Computed values

Calculations on Au₂RhY (space group I4̄m2) with r2SCAN yield an electronic density of states near the Fermi level (within about 0.2 eV) of 0.360 states/eV per atom and an average Fermi velocity of 5.630 10⁵ m/s.
With rVV10, we obtain for an AuKC₂(110) slab (space group P4/mmm) (14.9 Å film) (remark: doubtful: it includes the strain energy of another functional's geometry) a surface energy of 0.26 J m⁻².
With PET-MAD-S 1.6+D3(BJ) (machine-learned potential), we obtain for an ultrathin sheet of ZrSe₂I₂ (space group C2/m) (1 layer) a cleavage energy of 0.25 J m⁻².
Calculations on rhombohedral dibismuth tritelluride with HSE06 yield a theoretical maximum gap around the Fermi energy of 0.865 eV and a theoretical E_gap (HOMO-LUMO) of 0.865 eV. When it is measured, the band gap is 0.15 eV (0 K).